Li3Cr3V4O10 (C2/m, No. 12) was studied in r2SCAN+U, where its enthalpy of formation equals -2.29 eV atom⁻¹.
LiTiCl3 (R32) was studied in r2SCAN+U+rVV10, where its enthalpy of formation equals -1.93 eV atom⁻¹.
TaW2ReB4 (Pmm2, No. 25) was studied in r2SCAN, where its enthalpy of formation equals -0.41 eV atom⁻¹.
TiTa4SiC4 (P63mc) (no spin) was studied in PBE, where its enthalpy of formation equals -0.63 eV atom⁻¹.